rev-vdW-DF2 gives ordered Sn0.5Ge0.5O [P4/nmm, #129] a cell volume per atom of 16.0 Å^3/atom.

EAM (force field) predicts that CoCuNi [P3m1, #156] has a cell volume per atom of 11.3 Å^3/atom.

SevenNet-l3i5 (machine-learned potential) predicts that Cs3P [Fm-3m] (at 2 GPa) has a cell volume per atom of 37.8 Å^3/atom.

CHGNet 0.3.0 (machine-learned potential) predicts that ordered Hf0.8Ti0.2N [I4/mmm, #139] has a cell volume per atom of 11.3 Å^3/atom.

PBEsol gives O10Ta3V [Pm, #6] (+1.6% (001) biaxial strain) a cell volume per atom of 13.6 Å^3/atom.

PET-OMat-S (machine-learned potential) gives CFe2In2Se [P4mm, #99] (-0.8% (001) biaxial strain) a cell volume per atom of 18.3 Å^3/atom.

r2SCAN predicts that AlGa2N3 [P3m1, #156] has a cell volume per atom of 11.1 Å^3/atom.

PET-OMat-S (machine-learned potential) predicts that Pt3PdGeSi3 [Pm] (at 16 GPa) has a cell volume per atom of 14.4 Å^3/atom.